Simulation summary

CdRh2In [Fm-3m] was studied in hybrid DFT (HSE06), where its formation energy from the elements equals -0.51 eV/atom.
AuPtCa₂P₂ [P6̄m2, #187] ((001) biaxial strain, ε = +3%) was studied in DFT-PBEsol, where its lowest optical-branch frequency at the BZ center (negative for an imaginary mode) equals 46.44 1/cm.
Zn₂Ag₄Si₂Se₃S₅ [P1, #1] was studied in hybrid DFT (HSE06), where its theoretical band gap equals 2.60 eV.
Within rVV10, InScS₃ [P2₁/m, #11] (uniaxially strained by +1.5% along [010]) is found to have an elastic strain energy of 1.289 meV per atom and a σ_uniaxial (tensile > 0) of 1.094 GPa.
Within DFT (r2SCAN), Ag2BiAsO6 [C2] is found to have a mean atomic volume of 13.7 Å^3/atom.
SrBaI₂Br₂ [Pmn2₁, #31] was studied in r²SCAN+D3(BJ) (remark: doubtful: it includes the strain energy of another functional's geometry), where its formation energy from the elements equals -2.52 eV/atom.
Ag₄NaBr₅ [I4/mmm, #139] ((001) biaxial strain, ε_∥ = +1.6%, ε_⊥ = 0) was studied in DFT-PBEsol (remark: without LO-TO splitting), where its maximum zone-center phonon frequency (no LO-TO splitting) equals 162 1/cm.
Within OFR2, SnGe3C2 [P3m1] (+1.6% biaxial strain in the (0001) plane) is found to have a N(E) within ~0.2 eV of E_F of 0.113 states/eV per atom, an elastic strain energy of 4.539 meV per atom and a mean in-plane stress σ_∥ (positive = tensile) of 3.361 GPa.